rSCAN predicts that Li2Au2SeS (space group Amm2) (1 + 1 superlattice) has an average electron effective mass of 0.45 m₀.
PBEsol predicts that BiK2S2SbTe2 (space group P21/m, no. 11) (superlattice with a 2 + 2 repeat) has an average electron effective mass of 0.18 m₀.
PBEsol gives Li2RbSeTeTl (space group Pmm2, no. 25) (superlattice with a 3 + 3 repeat) an average electron effective mass of 0.46 m₀.
HSE06+D3 gives SSeSn (space group P3m1, no. 156) (superlattice with a 2 + 2 repeat) an average electron effective mass of 0.36 m₀.
PBEsol predicts that gallium vanadate (GaVO4) (space group P2/c, no. 13) has an average electron effective mass of 1.50 m₀.
r²SCAN gives AgLiP2 (space group Cc, no. 9) (remark: doubtful: the gap is so narrow that the bands may be inverted) an average electron effective mass of 0.45 m₀.
optPBE-vdW predicts that BeCdMgSSe2 (space group Pmn21, no. 31) (superlattice with a 2 + 2 repeat) has an average electron effective mass of 0.20 m₀.
SCAN predicts that MgAl2Se4 (space group P-42m) has an average electron effective mass of 0.23 m₀.
PBEsol+D3 predicts that CdMgS2 (space group I-42d, no. 122) has an average electron effective mass of 0.20 m₀.
HSE06 gives MgN3SbZn (space group Cm, no. 8) (superlattice with a 2 + 2 repeat) an average electron effective mass of 0.19 m₀.
r2SCAN+D3(BJ) gives zinc cyanamide (ZnCN2) (space group R-3m, no. 166) an average electron effective mass of 0.68 m₀.
PBEsol+U predicts that CsO2Sc (space group R-3m, no. 166) has an average electron effective mass of 0.43 m₀.
r²SCAN predicts that I6Rb2Zr (space group Fm-3m, no. 225) (remark: doubtful) has an average electron effective mass of 1.17 m₀.
optB88-vdW gives CdHgMg4S2SeTe3 (space group Cm, no. 8) (superlattice with a 2 + 2 repeat) an average electron effective mass of 0.12 m₀.
MS-PBEl predicts that cadmium cyanamide (CdCN2) (space group R-3m, no. 166) (remark: doubtful) has an average electron effective mass of 0.72 m₀.
HSE06 gives BrClILa (space group P-1, no. 2) (superlattice with a 2 + 2 repeat) an average electron effective mass of 1.10 m₀.
r²SCAN gives MgSnSbAs (space group Cc) an average electron effective mass of 0.07 m₀.
GAM predicts that BaOSrTe (space group P4/nmm, no. 129) (superlattice with a 1 + 1 repeat) has an average electron effective mass of 0.39 m₀.
mTASK gives scandium niobate (ScNbO4) (space group P21212, no. 18) an average electron effective mass of 1.77 m₀.
GLLB-SC predicts that Pt2Ge2TeSe (space group P21) (4 + 4 superlattice) (remark: doubtful) has an average electron effective mass of 0.21 m₀.
mBEEF predicts that BaCs2Sb2Sr (space group Pccm, no. 49) (superlattice with a 1 + 1 repeat) has an average electron effective mass of 0.31 m₀.
PBEsol predicts that zinc blende boron phosphide (space group F-43m, no. 216) has an average electron effective mass of 0.31 m₀. When it is measured, the electron mass is 0.67 m_e (zincblende, 300 K).
LDA predicts that Cd2ZnHgS4 (space group Pm) (1 + 1 superlattice) has an average electron effective mass of 0.09 m₀.
r²SCAN predicts that AlSbSi (space group P3m1, no. 156) has an average electron effective mass of 0.14 m₀.
r2SCAN+D3(BJ) gives GeSSe (space group P21/c, no. 14) (superlattice with a 2 + 2 repeat) an average electron effective mass of 0.64 m₀.
HSE06 predicts that SSeZn2 (space group P-4m2, no. 115) (superlattice with a 2 + 2 repeat) has an average electron effective mass of 0.16 m₀.
WC predicts that FScSe (space group P4/nmm, no. 129) has an average electron effective mass of 0.48 m₀.
HSE06 gives MgMnW2O8 (space group P2) (1 + 1 superlattice) (remark: not the ground state) an average electron effective mass of 1.93 m₀.
PBEsol+D3 predicts that Cd4HgMgSe4Te2 (space group Pmm2, no. 25) (superlattice with a 1 + 1 repeat) has an average electron effective mass of 0.06 m₀.
r²SCAN gives AgAl2S3Br (space group Cm) an average electron effective mass of 0.28 m₀.
PBEsol gives Rb4CuAgP2 (space group C2/m) (1 + 1 superlattice) an average electron effective mass of 0.44 m₀.
vdW-DF-C09 predicts that Br4H2LuSc (space group P-6m2, no. 187) (superlattice with a 1 + 1 repeat) (remark: doubtful) has an average electron effective mass of 2.14 m₀.